Simulation summary

| formula | symmetry | case | theory | remark | result |
|---|---|---|---|---|---|
| trigonal Pd$_{9}$Al$_{2}$Mn | P-3m1 | - | BEEF-vdW | - | E$_{f}$ -0.47 eV per atom |
| 1T-SiTe2 | P-3m1 | - | rVV10 | without LO-TO splitting | top zone-centre optical mode 266 cm^-1 |
| hexagonal Ir$_{3}$EuB$_{2}$ | P6/mmm | - | PBEsol | - | shear sound speed (polycrystalline) 2.965 km s⁻¹; θ$_{D}$ from the mean sound velocity 414.5 K |
| orthorhombic PdNb | Pmma | - | r2SCAN | - | density of states within about 0.2 eV of the Fermi energy 0.938 states/eV per atom; avg. Fermi velocity v$_{F}$ 3.837 10⁵ m/s |
| orthorhombic Cu$_{2}$BaSi | Pmmn | - | mBEEF | - | density of states within about 0.2 eV of the Fermi energy 0.278 states/eV per atom |
| Sb3Al2P3As2 | Imm2 | - | LDA | - | E$_{f}$ 0.05 eV per atom |
| monoclinic Hf$_{2}$GeSiO$_{8}$ | C2/m | - | r2SCAN+rVV10 | - | E$_{f}$ -2.99 eV per atom |
| trigonal Sc$_{2}$O$_{2}$Se | P-3m1 | -2% [0001] uniaxial strain | r2SCAN | - | volume per atom 14.3 Å³ per atom |